Computed values

1. ordered P2Br3Cl4 (P1): r2SCAN+D4 magnetic moment per atom 0.00 μ_B/atom
2. Ra2AcBiO6 (Fm-3m): PBEsol magnetic moment per atom 0.00 μ_B/atom
3. Fe2CoP (I-4): PBE magnetic moment per atom 1.22 μ_B/atom
4. Li2BaNiO4 (I-42m): r2SCAN+U magnetic moment per atom 0.50 μ_B/atom